First-principles data

Calculations on neutral V(W) (site 3 of 3) in Nb2W3MoC6 (space group No. 25) (48-atom cell, from the pure elements) with PET-OMat-S (machine-learned potential) yield an E_f of 6.20 eV.
With DFT-PBEsol, we obtain for neutral V(Al) (site 5 of 5) in Mo2CoAl9 (space group No. 1) (36-atom cell, from the pure elements) an E_f of 2.13 eV.